First-principles data

compound  symmetry  system  functional  result
Sc2In3YP6  P3m1  -  MACE-MPA-0 (machine-learned potential)  softest optical mode frequency at q = 0 (negative if unstable) 39.71 cm-1
Hf3ScP2  P-4m2  on the lattice of Hf3ScAs2  GAM  density of states within about 0.2 eV of the Fermi energy 0.616 states/eV per atom
CSi5  C222  +1.5% biaxial strain in the (010) plane  Tersoff (force field)  cell volume per atom 16.2 A^3/atom
Sr$_4$CaZn  P4/mmm  -  PBEsol  softest optical mode frequency at q = 0 (negative if unstable) 38.94 cm-1
HgZn$_6$Te$_7$  R3m  -  HSE06  cell volume per atom 29.8 A^3/atom
BeS  P42/mnm  -  BEEF-vdW  cell volume per atom 15.2 A^3/atom
CoNi$_2$Cu$_3$Al$_6$  Pm  -  BLYP  calculated band gap 0.00 eV
LaNiO$_6$Br  P312  ferromagnetic alignment  PBEsol  largest local magnetic moment (spin contribution) 1.469 Bohr magnetons